{"compound": "first transition state in the aqueous oxidation of the Ge-Ge bond of GeH(OH)2-GeH3 (a cluster model of germanium) by H2SO5", "system": "3 further explicit waters, etchant at 1 mol/L, its parts already together, multistep oxidation; at this point: Ge-O forms", "method": "ωB97M-V/SMD//B3LYP-D4", "Ge-Ge Wiberg bond order (bond to the leaving group)": 0.94, "intrinsic atomic orbital charge on the central Ge [e]": 1.03, "intrinsic atomic orbital charge on the leaving Ge [e]": 0.31}